According to DFT-PBEsol, the neutral point defect Y_{Sn} in tetragonal YAlSn₂ intermetallic (P4/mmm, tetragonal) (periodic cell with 32 atoms) has a density of states within about 0.4 eV of the Fermi level of 0.500 states/eV per atom.
At the MS1 level, tetragonal Pt₂NiZn intermetallic (P4/mmm, tetragonal) shows a density of states within about 0.4 eV of the Fermi level of 0.845 states/eV per atom.
At the r²SCAN+SOC level, the point defect Pb_{Sn} in tetragonal La₃Sn₄Bi intermetallic (I4/mcm, tetragonal) (substituted fraction x = 1/16) shows a density of states within about 0.4 eV of the Fermi level of 0.540 states/eV per atom.
According to HISS, tetragonal Ta₅TiIn₂ intermetallic (I4/mmm, tetragonal) has a density of states within about 0.4 eV of the Fermi level of 0.477 states/eV per atom and an energy of mixing from Ti3In and Ta3In in the P4/mmm structure of 68.06 meV/atom.
According to r²SCAN+rVV10, monoclinic palladium silver fluoride PdAgF₄ (C2/c, monoclinic) has a density of states within about 0.4 eV of the Fermi level of 0.534 states/eV per atom.
According to rVV10, the point defect Cl_{Se} (site 1 of 5) in monoclinic Hf₂Pt₃Se₅Te₅ (Cm, monoclinic) (substituted fraction x = 1/10) (remark: doubtful: it relaxed to a cell whose proportions differ from the given one's by over 8%) has a density of states within about 0.4 eV of the Fermi level of 0.327 states/eV per atom.
According to HSE03, the point defect Si_{As} (9-fold site) in hexagonal calcium rhodium arsenide CaRh₆As₄ (P6̄m2, hexagonal) (substituted fraction x = 1/12) has a density of states within about 0.4 eV of the Fermi level of 0.363 states/eV per atom.
At the optB88-vdW level, the neutral point defect Al_{Ni} in cubic NbCoNiAl intermetallic (F4̄3m, cubic) (periodic cell with 32 atoms) shows a density of states within about 0.4 eV of the Fermi level of 0.891 states/eV per atom, a spin polarisation near the Fermi level of -8.88 %, a net spin moment of the cell of 2.99 μB and a largest spin moment on one atom of 0.288 μB.
At the DFT-PBEsol level, the neutral point defect Rhᵢ in tetragonal calcium rhodium palladium germanide Ca₂RhPd₃Ge₄ (P4̄m2, tetragonal) (periodic cell with 40 atoms) shows a density of states within about 0.4 eV of the Fermi level of 0.447 states/eV per atom.
According to LAK, hexagonal strontium gold phosphide SrAuP (P6̄m2, hexagonal) has a density of states within about 0.4 eV of the Fermi level of 0.202 states/eV per atom.
At the DFT-PBEsol level, the neutral point defect Pt_{Si} (5-fold site) in monoclinic strontium platinum silicide Sr₂Pt₄Si₃ (C2, monoclinic) (periodic cell with 36 atoms) shows a density of states within about 0.4 eV of the Fermi level of 0.475 states/eV per atom.
According to WC, the neutral point defect Al_{Hf} in tetragonal HfCoAl₅ intermetallic (P4/mmm, tetragonal) (periodic cell with 28 atoms) has a density of states within about 0.4 eV of the Fermi level of 0.370 states/eV per atom.
At the mTASK level, the point defect Ir_{Pt} (site 3 of 3) in rhombohedral Th₃Pt₄ intermetallic (R3̄, rhombohedral) (dopant: Ir, 12.5%) shows a density of states within about 0.4 eV of the Fermi level of 0.549 states/eV per atom.
According to MS-PBEl, the neutral point defect V_{Pd} (site 3 of 5) in tetragonal ScPd₁₄Zn intermetallic (P4/mmm, tetragonal) (periodic cell with 32 atoms) has a density of states within about 0.4 eV of the Fermi level of 1.109 states/eV per atom.
At the OFR2 level, tetragonal Ti₂CrZn intermetallic (P4/mmm, tetragonal) shows a density of states within about 0.4 eV of the Fermi level of 1.031 states/eV per atom.
At the r²SCAN+rVV10 level, the neutral point defect V_{Pd} in tetragonal CoPd₂Ni₉ intermetallic (P4/mmm, tetragonal) (periodic cell with 48 atoms) shows a density of states within about 0.4 eV of the Fermi level of 1.072 states/eV per atom, a spin polarisation near the Fermi level of -73.15 %, a net spin moment of the cell of 38.53 μB and a largest spin moment on one atom of 2.130 μB.